Task: estimate the HSE06 result for the (010) Ga$_{8}$Cu$_{3}$Pd$_{2}$ surface in No. 65 (t$_{film}$ = 6.1 Å).
Answer: electron work function 4.5 eV

Q: What does HSE06 give for the (110) AlNiGe surface in No. 216 (t$_{film}$ = 5.9 Å)?
A: The electron work function is 4.6 eV.